Computed values

| Formula | Case | Functional | Remark | Result |
|---|---|---|---|---|
| AlMe2(OiPr) adsorbed on dried amorphous SiO2, with strained, exposed Si and 1.4 free OH per nm² | coverage 0.69 per nm², intact | ωB97M-V//r2SCAN+rVV10 | the same calculation in r2SCAN+rVV10 missed its lab check; one small patch, and a learned potential made the glass; counts from the monomer, though the vapour can be largely dimers; the surface is metastable, as it has a lower form; at best metastable, as a reacted form is lower in r2SCAN+rVV10 | adsorption energy (negative if bound) -2.39 eV |
| cassiterite (tin dioxide) | Ti substituting for Sn (TiSn), neutral, 1e20 defects/cm³ | HSE06 (partly with r2SCAN force constants) + T-matrix and Boltzmann transport | the same calculation in r2SCAN missed its lab check | mean phonon-defect scattering rate from the force-constant change alone (1.5 THz) 0.074 ns⁻¹; mean phonon-defect scattering rate from the force-constant change alone (2 THz) 0.40 ns⁻¹; mean phonon-defect scattering rate from the force-constant change alone (3 THz) 41 ns⁻¹; mean phonon-defect scattering rate from the force-constant change alone (4 THz) 36 ns⁻¹; mean phonon-defect scattering rate from the force-constant change alone (6 THz) 16 ns⁻¹; mean phonon-defect scattering rate from the force-constant change alone (8 THz) 52 ns⁻¹ |